First-principles data

Formula  Symmetry  Method  Result
C₆H₉Br₂IN₂  P1̄, no. 2  r²SCAN+rVV10 shifted to the HSE06 gap  refractive index at long wavelengths 1.98; electronic permittivity 3.94; refractive index at 589 nm 2.10; birefringence at long wavelengths 0.477; birefringence at 589 nm 0.642; Abbe number 9.7
layered LiRhO2  R-3m  r²SCAN shifted to the HSE06 gap  refractive index at long wavelengths 2.39; electronic permittivity 5.70; refractive index at 589 nm 2.50; birefringence at long wavelengths 0.280; birefringence at 589 nm 0.321; Abbe number 15
Sr₂BiInS₅  Cmc2₁, no. 36  r²SCAN shifted to the HSE06 gap + SOC  refractive index at long wavelengths 2.62; electronic permittivity 6.86; refractive index at 589 nm 2.90; birefringence at long wavelengths 0.109; birefringence at 589 nm 0.193; onset of direct absorption at 1 per μm 2.53 eV
La₃SiN₃Se₂  R3̄, no. 148  r²SCAN shifted to the HSE06 gap  refractive index at long wavelengths 2.43; electronic permittivity 5.92; refractive index at 589 nm 2.57; birefringence at long wavelengths 0.001; birefringence at 589 nm 0.005; Abbe number 14
K₃Bi₃ZrS₈  R3̄m, no. 166  r²SCAN shifted to the HSE06 gap + SOC  refractive index at long wavelengths 2.75; electronic permittivity 7.57; refractive index at 589 nm 3.31; birefringence at long wavelengths 0.446; birefringence at 589 nm 0.896; onset of direct absorption at 1 per μm 2.35 eV
K₃VO₃Se  R3c, no. 161  r²SCAN shifted to the HSE06 gap  refractive index at long wavelengths 1.82; electronic permittivity 3.29; refractive index at 589 nm 1.87; birefringence at long wavelengths 0.080; birefringence at 589 nm 0.119; Abbe number 19
Cs₄PuS₄  I4̄2m, no. 121  r²SCAN+rVV10 shifted to the HSE06 gap  refractive index at long wavelengths 1.97; electronic permittivity 3.89; refractive index at 589 nm 2.18; birefringence at long wavelengths 0.023; birefringence at 589 nm 0.056; onset of direct absorption at 1 per μm 2.38 eV
Ba₄PdRe₂O₁₂  C2/m, no. 12  r²SCAN shifted to the HSE06 gap  refractive index at long wavelengths 2.37; electronic permittivity 5.62; refractive index at 589 nm 2.56; birefringence at long wavelengths 0.114; birefringence at 589 nm 0.166; onset of direct absorption at 1 per μm 2.76 eV
Rb₂Bi(ClO₄)₅  P1̄, no. 2  r²SCAN shifted to the HSE06 gap + SOC  refractive index at long wavelengths 1.64; electronic permittivity 2.70; refractive index at 589 nm 1.66; birefringence at long wavelengths 0.031; birefringence at 589 nm 0.033; Abbe number 45
MgGa2Te4  P-42m  r²SCAN+rVV10 shifted to the HSE06 gap  refractive index at long wavelengths 2.81; electronic permittivity 7.87; refractive index at 589 nm 3.21; birefringence at long wavelengths 0.004; birefringence at 589 nm 0.003; onset of direct absorption at 1 per μm 1.63 eV
Li₄Ni₃Mn(PO₄)₄  Pm, no. 6  r²SCAN+U shifted to the HSE06 gap  refractive index at long wavelengths 1.70; electronic permittivity 2.90; refractive index at 589 nm 1.72; birefringence at long wavelengths 0.017; birefringence at 589 nm 0.017; Abbe number 57
CoSnF₆·6H₂O  P1̄, no. 2  r²SCAN+U+rVV10 shifted to the HSE06 gap  refractive index at long wavelengths 1.42; electronic permittivity 2.00; refractive index at 589 nm 1.42; birefringence at long wavelengths 0.024; birefringence at 589 nm 0.024; Abbe number 72